Computed values

compound	space group	system	theory	F K-edge E$_{0}$ (first inflection, FCH) [eV]	full-core-hole first-peak position in F 1s XAS [eV]	cross-section σ at the first fluorine K-edge NEXAFS peak with a full 1s hole [Mb]	energy of the strongest F K-edge peak (full core hole) [eV]
nitryl fluoride (NO$_{2}$F)	C2/c	element: F, hole: whole	r²SCAN, with a whole hole	684.4	684.8	1.681	684.8